First-principles data

compound & space group & system & theory & remark & result \\
\hline
In$_{2}$TeSe & No. 166 & P$_{\mathrm{Se}}$, on 1 of 7 sublattice sites & mBEEF & doubtful: it includes the strain energy of another functional's geometry & substitution energy 0.62 eV \\
In$_{5}$AlAs$_{2}$Sb$_{4}$ & No. 6 & Hf$_{\mathrm{In}}$ (site 1 of 5), on 1 of 10 sublattice sites & SCAN+rVV10 & doubtful: the moment doesn't fit the electron count, so bands are partly filled on this k-mesh & net spin moment of the cell 0.754 μB; largest spin moment on one atom 0.324 μB \\
YInBi2 & - & (110) film, about 9 Å thick, with Sc for the outermost Y & HSE06 & doubtful & density of states within about 0.2 eV of the Fermi level 0.350 states/eV per atom \\
MnCo$_{3}$PtNi$_{3}$ & No. 25 & Ga$_{\mathrm{Pt}}$, on 1 of 4 sublattice sites & PBEsol & - & density of states within about 0.4 eV of the Fermi level 1.336 states/eV per atom; spin polarisation near the Fermi level -21.02 %; net spin moment of the cell 36.87 μB; largest spin moment on one atom 2.802 μB \\
RbNbI$_{6}$ & No. 148 & - & sX-LDA & - & theoretical band gap 0.97 eV \\
CrPd4 & I4/m & (110) surface, 4.3 Å film & r2SCAN & not the ground state & surface energy 1.86 J/m2 \\
Sr$_{2}$IrNiO$_{6}$ & No. 87 & - & HISS & - & theoretical widest gap near the Fermi level 2.342 eV; theoretical gap between filled and empty levels 2.342 eV; largest spin moment on one atom 1.804 μB \\
HfTi$_{3}$Ni$_{4}$Si$_{4}$ & No. 215 & - & PBEsol & doubtful & static dielectric constant 27.1 \\
VNi & No. 129 & (110) facet, d$_{slab}$ = 10.4 Å & r2SCAN+rVV10 & - & work function 4.85 eV \\
L10 TiRh & - & - & r2SCAN & - & density of states within about 0.4 eV of the Fermi level 1.099 states/eV per atom \\
In$_{2}$Ga$_{3}$P$_{3}$S$_{3}$ & No. 6 & neutral Va$_{\mathrm{P}}$ (next to 4 Ga), supercell of 33 atoms & PBEsol & doubtful & net spin moment of the cell 0.333 μB; largest spin moment on one atom 0.060 μB \\
LiPoO$_{2}$Br & No. 11 & (001) facet, d$_{slab}$ = 21.5 Å & HISS & - & electron affinity 3.69 eV \\
Ca$_{3}$MnCo$_{2}$Ru$_{3}$P$_{6}$ & No. 22 & - & SOGGA11 & - & density of states within about 0.4 eV of the Fermi level 0.453 states/eV per atom \\
Nb$_{2}$RuSi$_{2}$ & No. 12 & neutral Si$_{\mathrm{Nb}}$, supercell of 30 atoms & HSE06 & - & theoretical gap between filled and empty levels 0.000 eV \\
Li$_{4}$BaBi$_{2}$ & No. 166 & (10-10) facet, d$_{slab}$ = 7.0 Å & HSE12 & doubtful: the cells may differ in a second way, such as a distortion that only some of them made, so their differences needn't come from the stated change & theoretical band gap 0.38 eV \\
Zr2SnPtS8 & P-3m1 & - & HSE06 & - & theoretical widest gap near the Fermi level 1.271 eV; theoretical gap between filled and empty levels 1.271 eV \\